cubic BaO₆SrTi₂ (space group Fm3̄m) / DFT (PBEsol) / computed VBM–CBM gap 1.8 eV [measured: Ba0.5Sr0.5TiO3 (alloy, Pm-3m): optical gap = 3.05 eV (film, spin-coated at 5500 rpm on Si, annealed at 850 C, Tauc plot from reflectance)]
wurtzite GaAs (space group P63mc), -0.75% uniaxial strain along [11-20] / GW (G0W0@PBE) / computed VBM–CBM gap 1.3 eV [measured: unstrained GaAs (F-43m): band gap = 1.43 eV (bulk)]